Computed values

Compound & Symmetry & Functional & Partial DOS of Hf 5d states at E$_F$ per eV and Hf atom & Partial DOS of Mo 4d states at E$_F$ per eV and Mo atom & Partial DOS of B 2p states at E$_F$ per eV and B atom \\
\hline
monoclinic Hf$_3$MoB$_4$ & Pm, monoclinic & r2SCAN meta-GGA & 0.48 & 0.85 & 0.080 \\